First-principles data

Within r²SCAN, a neutral Rh vacancy in Ru3RhPt2 (space group P3m1) (54-atom supercell) is found to have a density of states within about 0.4 eV of the Fermi level of 1.030 states/eV per atom. A neutral Ge vacancy in a sheet of germanium telluride (supercell size: 36 atoms, chemical potential limit: Ge-rich) was studied in r²SCAN, where its formation energy equals 0.84 eV. Ag3AsS4 (space group I-42m) was studied in r²SCAN+D3(BJ)-ATM, where its calculated widest gap near the Fermi level equals 0.789 eV and its calculated gap between filled and empty levels equals 0.789 eV. Within EAM (force field), Fe4Pt2Pd3 (space group C2/m) is found to have a shear modulus (Hill average) of 58.04 GPa, a Young's modulus (Hill average) of 158.6 GPa, a Poisson's ratio (Hill average) of 0.366, a longitudinal speed of sound in a polycrystal of 4.589 km/s, a transverse speed of sound in a polycrystal of 2.108 km/s and an elastic Debye temperature of 299.4 K. Within HSE, CdZnHg2Se3Te (space group Cm) is found to have a hole mass (harmonic mean over directions) of 0.161 m_e and an energy of mixing from CdHg3Se3Te and CdZn3Se3Te in the R3m structure of 2.117 meV/atom. the (110) potassium peroxide surface (space group Cmce) (9.6 Å slab) was studied in SCAN+rVV10, where its calculated band gap equals 1.72 eV. CoPd3Se6 (space group R-3) was studied in r²SCAN, where its lattice constant a equals 6.372 Å, its lattice constant c equals 16.80 Å, its density equals 7.184 g/cm³, its mean distance to the nearest neighbour equals 2.445 Å and its mean distance from Pd to its 7 nearest neighbours equals 2.617 Å. the (001) IrSbTe surface (space group P213) (12.8 Å slab) was studied in r²SCAN, where its electron affinity equals 4.51 eV. Within GGA-PBEsol, Ca2FeIrO6 (space group C2/m) (remark: not the ground state) is found to have a density of states within about 0.4 eV of the Fermi level of 0.602 states/eV per atom, a spin polarisation near the Fermi level of -31.63 % and a largest spin moment on one atom of 1.961 μB. Within HSE03, a slab cut parallel to the (11-20) plane of Hf2ZnN (film thickness ~10 Å, plane indexed on the ordered lattice, Cd replacing the outermost Zn atoms) (remark: doubtful: this k-mesh is coarse for a metal) is found to have a work function of 3.51 eV. Within r²SCAN+D3(BJ)-ATM, As substituting for B in CuBC4N4 (space group P-43m) (1 in 4) is found to have a substitution energy of 4.24 eV. Within HSE, neutral interstitial H in CsAgC2 (space group P42/mmc) (32-atom supercell) is found to have a largest shift of a host atom of 0.549 Å.